According to PBEsol on r2SCAN geometries, vacancy-mediated Na diffusion in Nb4N3 in #139 (on the Nb sublattice, in a pair with one Nb vacancy) (remark: not checked against measurements; activation energies built on it missed their lab check) has an in-plane migration barrier, (001) plane of 3.51 eV, an upper bound on the 3D migration barrier of 4.74 eV and a maximum saddle-point energy of the dopant-moving jumps, with the lowest dopant–vacancy pair as zero of 2.53 eV.
According to PBEsol, diffusion of the Ti self-interstitial along the Σ13 (510)[001] symmetric tilt grain boundary in rock-salt TiN (remark: not checked against measurements; may depend on the cell's width) has a diffusion barrier along [1-50] of 5.94 eV, a lowest-direction migration energy relative to bulk of 0.63 eV and a migration barrier in the easiest direction minus the bulk's, plus the segregation energy of -8.34 eV.
According to optB86b-vdW on r2SCAN geometries, vacancy-mediated Al diffusion in Ag (metallic silver) in #225 (on the Ag sublattice, in a pair with one Ag vacancy) (remark: not checked against measurements) has a barrier to long-range 3D migration of 0.50 eV, a maximum saddle-point energy of the dopant-moving jumps, with the lowest dopant–vacancy pair as zero of 0.46 eV and an impurity–vacancy binding energy (positive if attractive) of 0.00 eV.
According to optB86b-vdW on r2SCAN geometries, vacancy-mediated Pt diffusion in Re (rhenium) in #194 (on the Re sublattice, in a pair with one Re vacancy) (remark: not checked against measurements) has a barrier to long-range 3D migration of 2.15 eV, a maximum saddle-point energy of the dopant-moving jumps, with the lowest dopant–vacancy pair as zero of 2.15 eV and an impurity–vacancy binding energy (positive if attractive) of 0.12 eV.
At the PBEsol on r2SCAN geometries level, vacancy-mediated Ir diffusion in TiAlN2 in #141 (ordered alloy, substitutional on the N site, paired with a N vacancy) (remark: not checked against measurements; activation energies built on it missed their lab check) shows a barrier to long-range 3D migration of 3.54 eV and a maximum saddle-point energy of the dopant-moving jumps, with the lowest dopant–vacancy pair as zero of 1.08 eV.
At the r2SCAN level, F interstitial diffusion within the plane of the Σ3 (111)[1-10] symmetric tilt GB in CsCl-type NiAl (remark: not checked against measurements; some host atoms leave their sites in the lowest form) shows a diffusion barrier along [1-10] of 0.60 eV, a diffusion barrier along [11-2] of 0.60 eV, a lowest-direction migration energy relative to bulk of 0.26 eV and a migration barrier in the easiest direction minus the bulk's, plus the segregation energy of -1.35 eV.
According to PBEsol, vacancy-mediated Se diffusion on the As sublattice in ZB gallium monoarsenide (path: the lowest for long-range travel, charge +2) (remark: the pair may not be bound) has a barrier height for migration of 1.97 eV.
According to r2SCAN, Rh migration by the vacancy mechanism in MoP in P-6m2 (on Mo's site, paired with a vacancy of Mo) (remark: not checked against measurements; activation energies built on it missed their lab check) has an in-plane migration barrier, (001) plane of 3.83 eV, an upper bound on the 3D migration barrier of 5.30 eV and a maximum saddle-point energy of the dopant-moving jumps, with the lowest dopant–vacancy pair as zero of 1.52 eV.
At the r2SCAN level, vacancy-mediated Zr diffusion in Hf (hafnium metal) in #194 (on the Hf sublattice, in a pair with one Hf vacancy) (remark: not checked against measurements) shows a barrier to long-range 3D migration of 1.08 eV, a maximum saddle-point energy of the dopant-moving jumps, with the lowest dopant–vacancy pair as zero of 0.83 eV and an impurity–vacancy binding energy (positive if attractive) of 0.05 eV.
At the PBEsol level, the Si vacancy on Si-terminated ThSi2-type LaSi2(101) (ideal cut) (remark: the same calculation in r2SCAN missed its lab check on pure metals' adatoms; its lowest form is 2 × Si vacancy plus Si adatom; a lower path may exist; a lower form of the defect may exist; may not be converged with the cell's size; another, rearranged cut of this plane is lower; this ideal face wouldn't be stable in equilibrium) shows a migration barrier across [010] of 2.34 eV and a transition-state energy relative to the unreconstructed defect for migration perpendicular to [010] of 1.83 eV.
According to optB86b-vdW on r2SCAN geometries, interstitial Pd diffusion in TaC (tantalum(IV) carbide) in #225 (remark: not checked against measurements) has a barrier to long-range 3D migration of 2.37 eV, a solution energy at the highest saddle point, relative to bulk Pd of 10.74 eV, an energy of the true interstitial relative to the lowest-energy configuration, in which it occupies a host site of 0.46 eV and a diffusion barrier between interstitial sites, excluding paths that rest on a host atom's site of 1.91 eV.
At the RPBE on r2SCAN geometries level, vacancy-mediated Ga diffusion in RhSi (rhodium monosilicide) in #62 (substitutional on the Si site, paired with a Si vacancy, b < a < c setting) (remark: not checked against measurements; activation energies built on it missed their lab check) shows a diffusion barrier along [010] of 0.87 eV, an upper bound on the 3D migration barrier of 1.77 eV and a maximum saddle-point energy of the dopant-moving jumps, with the lowest dopant–vacancy pair as zero of 0.76 eV.
According to r2SCAN, vacancy-mediated Ge diffusion in V2AlC (vanadium aluminium carbide) in #194 (on the Al sublattice, in a pair with one Al vacancy) (remark: not checked against measurements; activation energies built on it missed their lab check) has an in-plane migration barrier, (001) plane of 0.91 eV and a maximum saddle-point energy of the dopant-moving jumps, with the lowest dopant–vacancy pair as zero of 0.58 eV.
According to PBEsol, interstitial Br diffusion in rhombohedral lanthanum aluminum oxide in #167 (path: the lowest for long-range travel, charge +1) (remark: an unconfirmed saddle; not checked against measurements) has a barrier height for migration of 1.33 eV.
According to RPBE on r2SCAN geometries, vacancy-mediated Y diffusion in HfB2 (hafnium diboride) in #191 (on the Hf sublattice, in a pair with one Hf vacancy) (remark: not checked against measurements; activation energies built on it missed their lab check) has an in-plane migration barrier, (001) plane of 6.26 eV, an upper bound on the 3D migration barrier of 9.06 eV and a maximum saddle-point energy of the dopant-moving jumps, with the lowest dopant–vacancy pair as zero of 5.07 eV.
At the RPBE on r2SCAN geometries level, Mg migration by the vacancy mechanism in Ru2Al3 in I4/mmm (on Ru's site, paired with a vacancy of Ru) (remark: not checked against measurements; an upper bound; activation energies built on it missed their lab check) shows an in-plane migration barrier, (001) plane of 2.94 eV, an upper bound on the 3D migration barrier of 5.97 eV and a maximum saddle-point energy of the dopant-moving jumps, with the lowest dopant–vacancy pair as zero of 2.05 eV.